Simulation summary

amorphous-phase InGaZnO₄, In atom (bonded to 6 O at 2.12 to 2.52 Å), pristine structure from quench run 6; HSE06 on r2SCAN geometries (remark: such values missed their lab check, which had only other elements; a learned potential made the glass); quadrupole coupling C_Q of ¹¹⁵In -193 MHz